HfCrB4 in Cmmm / DFT (r2SCAN) / formation energy from the elements -0.69 eV/atom
Gd12Ta3SbO28 in C2/m / DFT (r2SCAN) / formation energy from the elements -3.50 eV/atom
Ru4Ir3 in R-3m / DFT (r2SCAN) / formation energy from the elements -0.02 eV/atom
Zr2BeAs in P21/m / DFT (r2SCAN) / formation energy from the elements -0.89 eV/atom
LuSc16In15O48 in R3 / r²SCANh / formation energy from the elements -2.90 eV/atom
Ba4Pd3Cu in Pmm2 / DFT (r2SCAN) / formation energy from the elements -0.45 eV/atom
HfTa63N64 in Fm-3m, nonmagnetic calculation / DFT (r2SCAN) / formation energy from the elements -1.00 eV/atom
IrCd in Pm-3m / DFT (r2SCAN) / formation energy from the elements 0.30 eV/atom
TiTaRu2 in Fm-3m / DFT (r2SCAN) / formation energy from the elements -0.61 eV/atom
InSeS in P21/c / r²SCAN+rVV10 / formation energy from the elements -0.52 eV/atom
Zr24RuW7N48 in Cm / DFT (r2SCAN) / formation energy from the elements -1.37 eV/atom
Ag2Ga2Al7BS16 in C2 / hybrid DFT (HSE06) / formation energy from the elements -0.93 eV/atom
orthorhombic platinum dibismuthide / DFT (r2SCAN) / formation energy from the elements -0.28 eV/atom
Cu2InBSe4 in I-4 / HSE06+D3 / formation energy from the elements -0.36 eV/atom
Hf2GaC in P63/mmc / DFT (r2SCAN) / formation energy from the elements -0.86 eV/atom
Zr3ON in R3c, nonmagnetic calculation / DFT (r2SCAN) / formation energy from the elements -1.95 eV/atom
BaRh3Ge2 in Imma / DFT (PBEsol) / formation energy from the elements -0.69 eV/atom
calcium metatantalate in P-31m / r²SCAN+rVV10 / formation energy from the elements -3.28 eV/atom
BaLaSi2 in Cmcm / DFT (r2SCAN) / formation energy from the elements -0.69 eV/atom
ordered Sb2Te1.5Se1.5 in R3m / r²SCAN+rVV10 / formation energy from the elements -0.21 eV/atom
Ge23RuO48 in C2 / r²SCANh / formation energy from the elements -1.71 eV/atom
Ba2TiSi2O8 in P4bm / hybrid DFT (HSE06) / formation energy from the elements -3.15 eV/atom
Pb2IrO6 in Pbcn / DFT (r2SCAN) / formation energy from the elements -0.90 eV/atom
CaAl2O4 in P21/m / DFT (r2SCAN) / formation energy from the elements -3.33 eV/atom; vs measured: CaAl2O4 (orthorhombic): formation enthalpy = -2326 kJ/mol, or -3.444 eV/atom